DFT results

Calculations on 2H-tantalum(IV) sulfide ((0001)-plane biaxial strain: +3%, cell clamped out of plane) with LDA yield an electronic density of states near the Fermi level (within about 0.2 eV) of 0.863 states/eV per atom, an elastic strain energy of 26.55 meV atom⁻¹ and a mean biaxial stress (tension positive) of 7.710 GPa.
Calculations on Pt$_3$Ni$_2$Cu in P4/mmm, no. 123 with PBEsol+SOC yield an electronic density of states near the Fermi level (within about 0.2 eV) of 1.360 states/eV per atom, a maximum local spin moment of 0.580 μ_B and a largest magnitude of the atomic orbital moment μ$_L$ of 0.067 μ_B.
With AM05, we obtain for Ti$_3$InO in Cmmm, no. 65 an electronic density of states near the Fermi level (within about 0.2 eV) of 0.721 states/eV per atom.
Calculations on Sc$_6$Al$_2$CN in Fm-3m, no. 225 (+2.4% strain along [111], no Poisson relaxation) with r²SCAN+rVV10 yield an electronic density of states near the Fermi level (within about 0.2 eV) of 0.323 states/eV per atom, an elastic strain energy of 6.962 meV atom⁻¹ and an axial stress under uniaxial loading (tensile positive) of 5.298 GPa.
With LDA (VWN), we obtain for Sc2CS in R-3m (on the lattice of Sc2NS) an electronic density of states near the Fermi level (within about 0.2 eV) of 0.088 states/eV per atom.
With HSE, we obtain for Ir$_4$Ni in R-3m, no. 166 (biaxially strained by -1% in the (0001) plane) an electronic density of states near the Fermi level (within about 0.2 eV) of 0.724 states/eV per atom, an elastic strain energy of 6.728 meV atom⁻¹ and a mean biaxial stress (tension positive) of -8.452 GPa.
Calculations on CdI2-type zirconium ditelluride (+4.5% strain along [1-100], no Poisson relaxation) with MS0 yield an electronic density of states near the Fermi level (within about 0.2 eV) of 0.195 states/eV per atom and a ⟨v$_F$⟩ of 3.472 10⁵ m/s.
Calculations on TaNi in P4/nmm, no. 129 (biaxially strained by -0.75% in the (001) plane) with r²SCAN yield an electronic density of states near the Fermi level (within about 0.2 eV) of 0.504 states/eV per atom, a ⟨v$_F$⟩ of 4.822 10⁵ m/s, an elastic strain energy of 1.569 meV atom⁻¹ and a mean biaxial stress (tension positive) of -2.371 GPa.
Calculations on Ti$_3$Al$_5$ in P4/mmm, no. 123 (at the lattice parameters of Ti$_3$Pd$_5$) with BEEF-vdW yield an electronic density of states near the Fermi level (within about 0.2 eV) of 1.316 states/eV per atom.
With r²SCAN+rVV10, we obtain for RuCoNiAl$_3$ in P4mm, no. 99 (biaxially strained by -1% in the (001) plane) an electronic density of states near the Fermi level (within about 0.2 eV) of 0.346 states/eV per atom, an elastic strain energy of 2.722 meV atom⁻¹ and a mean biaxial stress (tension positive) of -3.706 GPa.
With r²SCAN-L, we obtain for Y$_2$C (diyttrium carbide) in P-3m1, no. 164 an electronic density of states near the Fermi level (within about 0.2 eV) of 0.920 states/eV per atom and a ⟨v$_F$⟩ of 2.112 10⁵ m/s.
With MS-PBEl, we obtain for Ni6AlSi in P4/mmm an electronic density of states near the Fermi level (within about 0.2 eV) of 0.554 states/eV per atom, a spin polarization around the Fermi energy of -65.83 % and a maximum local spin moment of 0.246 μ_B.
With SCAN+rVV10, we obtain for La$_2$YGa in P4/mmm, no. 123 (remark: doubtful) an electronic density of states near the Fermi level (within about 0.2 eV) of 0.929 states/eV per atom.
Calculations on Y$_3$PtNi$_2$ in P4/mmm, no. 123 with HSE yield an electronic density of states near the Fermi level (within about 0.2 eV) of 0.512 states/eV per atom, a Hill shear modulus of 39.43 GPa, an E$_{Hill}$ of 103.8 GPa, a c$_{11}$ of 164.4 GPa, a c$_{12}$ of 57.65 GPa and a c$_{13}$ of 59.46 GPa.
Calculations on MoPt6Zn in P4/mmm with LDA yield an electronic density of states near the Fermi level (within about 0.2 eV) of 0.683 states/eV per atom.
With optB88-vdW, we obtain for Mg$_2$Cd$_3$Te$_5$ in R-3m, no. 166 an electronic density of states near the Fermi level (within about 0.2 eV) of 0.355 states/eV per atom.